DFT results

We ran r2SCAN on NaSbTe2 (P63/mmc) and found that its density is 5.11 g/cm³, its formation energy with respect to competing phases is 30 meV/atom and its cohesive energy of the solid is 2.55 eV/atom. Experiment gives NaSbTe2 (cubic, Fm-3m) a density of 5.24 g/cm³ (X-ray density, metastable, quenched).

We ran r2SCAN on CaPd7H2 (Fm-3m) and found that its density is 9.95 g/cm³, its formation energy with respect to competing phases is 6 meV/atom, its cohesive energy of the solid is 3.84 eV/atom and its Fermi-level density of states is 0.51 per eV per atom.

When Sr2Y3As3 (I4/mmm) is calculated with r2SCAN, the density is 4.29 g/cm³ and the cohesive energy of the solid is 4.38 eV/atom.

We ran r2SCAN on NbNi5Ga4 (P-3m1) and found that its density is 8.83 g/cm³, its formation energy with respect to competing phases is 27 meV/atom, its cohesive energy of the solid is 4.48 eV/atom and its Fermi-level density of states is 0.53 per eV per atom.

We ran r2SCAN on cubic EuNbO3 and found that its density is 7.42 g/cm³, its formation energy with respect to competing phases is 35 meV/atom, its cohesive energy of the solid is 6.47 eV/atom and its Fermi-level density of states is 0.28 per eV per atom.

We ran r²SCAN+rVV10 on Cs2ZrO3 (Cmcm) and found that its density is 5.27 g/cm³, its formation energy with respect to competing phases is -82 meV/atom and its cohesive energy of the solid is 5.41 eV/atom. Measurements on it find a density of 5.2 g/cm³ (orthorhombic, theoretical (X-ray) density).

When NiV3S6 (P-1) is calculated with r2SCAN, the density is 4.01 g/cm³, the formation energy with respect to competing phases is 36 meV/atom, the cohesive energy of the solid is 4.65 eV/atom and the Fermi-level density of states is 0.42 per eV per atom.

When BaAl4O7 (Pnma) is calculated with r²SCAN+rVV10, the density is 3.76 g/cm³, the formation energy with respect to competing phases is 52 meV/atom and the cohesive energy of the solid is 6.42 eV/atom.

When NbPtP (P-6m2) is calculated with PBE, the density is 11.05 g/cm³, the formation energy with respect to competing phases is 286 meV/atom, the cohesive energy of the solid is 5.90 eV/atom and the Fermi-level density of states is 0.25 per eV per atom.

We ran PBEsol on mercuric sulfate (Pmn21) and found that its density is 6.39 g/cm³. Experimentally, HgSO4 (Pmn21) has a density of 6.47 g/cm³ (orthorhombic, 298 K).

We ran r2SCAN on dihafnium silicide (I4/mcm) and found that its density is 11.51 g/cm³, its formation energy with respect to competing phases is -75 meV/atom, its cohesive energy of the solid is 6.59 eV/atom and its Fermi-level density of states is 0.38 per eV per atom. Experimentally, it has a density of 11.7 g/cm³ (C16, X-ray density).

We ran PBEsol on HfWB4 (Immm) and found that its density is 12.31 g/cm³ and its Fermi-level density of states is 0.26 per eV per atom.